DFT results

| Formula | Space group | Case | Theory | Result |
|---|---|---|---|---|
| LaFe2Sn2 | I4/mmm | - | PBEsol+DMFT | maximum long-time d-shell magnetic moment in the paramagnetic phase 2.290 μ_B; maximum instantaneous local moment of a d shell 2.586 μ_B |
| LaCoCuSi2 | P4/nmm | - | PBEsol+DMFT | maximum long-time d-shell magnetic moment in the paramagnetic phase 0.167 μ_B; maximum instantaneous local moment of a d shell 1.376 μ_B; m*/m_band 1.194 |
| LiRuNiGa | F-43m | - | PBEsol+DMFT | maximum long-time d-shell magnetic moment in the paramagnetic phase 0.201 μ_B; maximum instantaneous local moment of a d shell 1.444 μ_B; m*/m_band 1.346 |
| NiPtSi | P4/nmm | - | PBEsol+DMFT | maximum long-time d-shell magnetic moment in the paramagnetic phase 0.000 μ_B; maximum instantaneous local moment of a d shell 0.949 μ_B; m*/m_band 1.084 |
| MnCuCo4Sn2 | P4/mmm | SL with (m, n) = (2, 2) | PBEsol+DMFT | maximum long-time d-shell magnetic moment in the paramagnetic phase 3.301 μ_B; maximum instantaneous local moment of a d shell 3.501 μ_B |
| NbS2 | R-3m | - | PBEsol+DMFT | maximum long-time d-shell magnetic moment in the paramagnetic phase 0.133 μ_B; maximum instantaneous local moment of a d shell 1.674 μ_B; m*/m_band 1.108 |
| Ti2CrWMn2 | P4mm | SL with (m, n) = (1, 1) | PBEsol+DMFT | maximum long-time d-shell magnetic moment in the paramagnetic phase 0.178 μ_B; maximum instantaneous local moment of a d shell 2.045 μ_B; m*/m_band 1.218 |
| MnCoFe2 | P4/mmm | SL with (m, n) = (1, 1) | PBEsol+DMFT | maximum long-time d-shell magnetic moment in the paramagnetic phase 1.759 μ_B; maximum instantaneous local moment of a d shell 2.527 μ_B |